DFT results

Crystal, Space group, System, Method, Result
triclinic Hg2Cd4Mg2AsTe7, P1, dopants far apart, HSE06, computed widest gap near the Fermi level 1.358 eV; computed gap between filled and empty levels 0.000 eV
orthorhombic SnInAg2Ba, Imm2, -, PET-MAD-S 1.6 (machine-learned potential), shear modulus (Hill average) 20.27 GPa; Young's modulus (Hill average) 53.17 GPa; Poisson's ratio (Hill average) 0.311; longitudinal speed of sound in a polycrystal 3.207 km/s; transverse speed of sound in a polycrystal 1.679 km/s; elastic Debye temperature 186.2 K